Simulation summary

DFT (PBE) run on NaLuO2 (I4_1/amd), +0.75% (001) biaxial strain finished: lowest optical phonon at the zone centre (negative if imaginary) = 92.41 cm⁻¹, mean electronic relative permittivity = 3.647, long-wavelength refractive index (mean over directions) = 1.910, birefringence (extraordinary less ordinary index) = 0.016
DFT (PBE) run on cubic SrF2, at 2 gigapascals finished: lowest optical phonon at the zone centre (negative if imaginary) = 210.8 cm⁻¹, mean electronic relative permittivity = 2.236 [measured: SrF2 (fluorite, Fm-3m) at ambient pressure: electronic permittivity 2.07 (80 K)]
PBE+D3(BJ) run on Li3LaBi2 (P-3m1), +2% (0001) biaxial strain finished: lowest optical phonon at the zone centre (negative if imaginary) = 63.07 cm⁻¹
MACE-MPA-0 (machine-learned potential) run on NiSi (Pmmn), -2.4% axial strain in the [010] direction (remark: doubtful: it relaxed to a cell whose proportions differ from the given one's by over 8%) finished: lowest optical phonon at the zone centre (negative if imaginary) = 153.9 cm⁻¹
DFT (PBE) run on 4H-ZnSe finished: lowest optical phonon at the zone centre (negative if imaginary) = 44.30 cm⁻¹
PET-MAD-S 1.6 (machine-learned potential) run on RhPtAl2 (P4/mmm), -0.75% (001) biaxial strain finished: lowest optical phonon at the zone centre (negative if imaginary) = 100.7 cm⁻¹
PET-OMat-S (machine-learned potential) run on GdFe2Ge2 (I4/mmm) finished: lowest optical phonon at the zone centre (negative if imaginary) = 108.7 cm⁻¹
PET-OMat-S (machine-learned potential) run on ordered K3P0.5As0.5 (P-6m2) finished: lowest optical phonon at the zone centre (negative if imaginary) = 50.60 cm⁻¹
rev-vdW-DF2 run on ordered Hf0.5Zr0.5N (P4/mmm), -1% axial strain in the [100] direction finished: lowest optical phonon at the zone centre (negative if imaginary) = 177.3 cm⁻¹
PET-MAD-S 1.6+D3(BJ) (machine-learned potential) run on marcasite FeS2 (Pnnm), +1.6% uniaxial strain along [001], other dimensions held finished: lowest optical phonon at the zone centre (negative if imaginary) = 198.8 cm⁻¹
PET-OMat-S (machine-learned potential) run on HfV3O8 (Immm) finished: lowest optical phonon at the zone centre (negative if imaginary) = 76.22 cm⁻¹
GFN1-xTB (tight binding) run on CuPt-ordered In0.5Ga0.5P, at 1 gigapascals finished: lowest optical phonon at the zone centre (negative if imaginary) = 51.87 cm⁻¹
PET-MAD-S 1.6 (machine-learned potential) run on TiNiSi (F-43m), -3.6% biaxial strain in the (110) plane, other dimensions held finished: lowest optical phonon at the zone centre (negative if imaginary) = 343.2 cm⁻¹
DFT (PBE) run on KInSn (F-43m) finished: lowest optical phonon at the zone centre (negative if imaginary) = 100.8 cm⁻¹
DFT (PBEsol) run on Al3PAs2 (Cmc21), +3% uniaxial strain along [010] finished: lowest optical phonon at the zone centre (negative if imaginary) = 73.62 cm⁻¹, mean electronic relative permittivity = 9.242, long-wavelength refractive index (mean over directions) = 3.040
PET-OMAD-S (machine-learned potential) run on Hf3SiCN3 (P4mm) finished: lowest optical phonon at the zone centre (negative if imaginary) = -327.7 cm⁻¹
MACE-MPA-0 (machine-learned potential) run on BeAu4Se6 (R-3m) finished: lowest optical phonon at the zone centre (negative if imaginary) = -98.07 cm⁻¹
DFT (PBE) run on Ga3PAs2 (Cm), +2% uniaxial strain along [010] finished: lowest optical phonon at the zone centre (negative if imaginary) = 64.71 cm⁻¹
MACE-MPA-0 (machine-learned potential) run on Mn2ZrSnO6 (R3) finished: lowest optical phonon at the zone centre (negative if imaginary) = 111.0 cm⁻¹
SevenNet-0 (machine-learned potential) run on In2BAl3N6 (Cm) finished: lowest optical phonon at the zone centre (negative if imaginary) = -432.4 cm⁻¹
SevenNet-0+D3(BJ) (machine-learned potential) run on Sr2HfSnO6 (C2/m) finished: lowest optical phonon at the zone centre (negative if imaginary) = 66.87 cm⁻¹
SevenNet-0 (machine-learned potential) run on InBN2 (P3m1) finished: lowest optical phonon at the zone centre (negative if imaginary) = -88.39 cm⁻¹
PET-MAD-S 1.6 (machine-learned potential) run on ordered Sc0.5In0.5N (P4/mmm), -0.5% axial strain in the [100] direction finished: lowest optical phonon at the zone centre (negative if imaginary) = 169.4 cm⁻¹
r2SCAN meta-GGA run on fluorite-type Al2Cu finished: lowest optical phonon at the zone centre (negative if imaginary) = 268.2 cm⁻¹
optB86b-vdW run on hexagonal Na3Bi (P6_3/mmc) finished: lowest optical phonon at the zone centre (negative if imaginary) = 34.20 cm⁻¹
GFN1-xTB (tight binding) run on ordered MoS1.5Se0.5 (P3m1), +2.4% shear deformation between [11-20] and [0001] (remark: doubtful: it relaxed to a cell whose proportions differ from the given one's by over 8%) finished: lowest optical phonon at the zone centre (negative if imaginary) = 19.50 cm⁻¹
DFT (PBEsol) run on ordered Zr0.5Ti0.5O2 (P-4m2), at 5 gigapascals finished: lowest optical phonon at the zone centre (negative if imaginary) = -139.0 cm⁻¹
optB88-vdW run on hexagonal ZnS finished: lowest optical phonon at the zone centre (negative if imaginary) = 46.67 cm⁻¹
PET-OMAD-S (machine-learned potential) run on Sn3S2Se (P-3m1) finished: lowest optical phonon at the zone centre (negative if imaginary) = 34.49 cm⁻¹
PET-MAD-S 1.6 (machine-learned potential) run on Sn3PbO4, two-dimensional crystal, -0.8% in-plane uniaxial strain perpendicular to the shortest lattice vector finished: lowest optical phonon at the zone centre (negative if imaginary) = 62.44 cm⁻¹
DFT (PBEsol) run on Pb2HfTiO6 (Pmm2), -1% (001) biaxial strain finished: lowest optical phonon at the zone centre (negative if imaginary) = 39.84 cm⁻¹
SevenNet-l3i5 (machine-learned potential) run on Pb2SnTiO6 (P4/mmm) finished: lowest optical phonon at the zone centre (negative if imaginary) = -203.0 cm⁻¹